Computed values

harmonic transition-state theory on rev-vdW-DF2 gives the elementary step cyclo[CH₂CH₂CHCHCH]* → CpH* + H* over Ru(101̄5) (remark: this method missed its lab check on barriers) a log10 of the forward rate constant in s⁻¹ (200 °C) of 12.3, a log10 of the forward rate constant in s⁻¹ (300 °C) of 12.3, a log10 of the forward rate constant in s⁻¹ (400 °C) of 12.4 and a log10 of the backward rate constant in s⁻¹ (300 °C, per site at unit coverages) of 7.1.